Computed values

yttrium aluminum silicide (Y$_2$AlSi) (space group Amm2)
functional: r²SCAN
volume: 23.5 Å³/atom

Pd-Au-Zn compound Pd$_4$AuZn$_3$ (space group P4/mmm)
functional: r²SCAN
interband ε2 (0.5 eV): 32
interband ε2 (0.75 eV): 29
interband ε2 (1 eV): 21
interband ε2 (1.25 eV): 21
interband ε2 (1.5 eV): 18
interband ε2 (2 eV): 15

lanthanum ruthenium phosphide (La$_2$RuP) (space group Amm2)
functional: r²SCAN
field gradient Vzz (Ru): 7.30 ×10²¹ V/m²
field gradient's asymmetry (Ru): 0.79
quadrupole coupling size (Ru): 81.2 MHz
highest NQR line (Ru): 22.2 MHz
field gradient Vzz (P): -2.49 ×10²¹ V/m²
field gradient's asymmetry (P): 0.55

Ag3IrBr8 (space group R-3m)
functional: r2SCAN+rVV10
interband ε2 (3 eV): 0.83
interband ε2 (5 eV): 3.3

Mg-Zn compound Mg$_3$Zn$_4$ (space group P6$_3$/m)
functional: r²SCAN
electrons per atom (filled shells, Zn 3d): 10
band centre from the Fermi level (filled shells, Zn 3d): -7.80 eV

barium manganese nitride (Ba$_8$Mn$_3$N$_8$) (space group C2/m)
functional: r²SCAN
mean Bader basin volume (Ba): 27.7 Å³
mean Bader basin volume (Mn): 20.3 Å³
mean Bader basin volume (N): 18.2 Å³

orthorhombic perchloroethane
functional: r2SCAN+rVV10
mean Bader basin volume (C): 5.8 Å³
mean Bader basin volume (Cl): 27.0 Å³

Sc4Rh2Cu (space group R-3m)
functional: r²SCAN
formation energy: -0.66 eV/atom

Y-Sc-Zn compound YSc$_5$Zn$_4$ (space group P4/mmm)
functional: r²SCAN
colour CIELAB (L*): 75
colour CIELAB (a*): 2
colour CIELAB (b*): 0.00
colour CIELAB (C*): 2

Y-Pd-Cu compound YPd$_7$Cu$_5$ (space group Imm2)
functional: r²SCAN
formation energy: -0.34 eV/atom

CuV$_3$(PO$_4$)$_6$ (space group R3)
functional: r²SCAN
field gradient Vzz (Cu): -0.22 ×10²¹ V/m²
field gradient's asymmetry (Cu): 0.00
quadrupole coupling size (Cu): 1.18 MHz
highest NQR line (Cu): 0.589 MHz

NaLa(SeO3)2 (space group P21/c)
functional: r2SCAN shifted to the HSE06 gap
refractive index at long wavelengths: 1.86
electronic permittivity: 3.48
refractive index at 589 nm: 1.90
birefringence at long wavelengths: 0.046
birefringence at 589 nm: 0.048
Abbe number: 37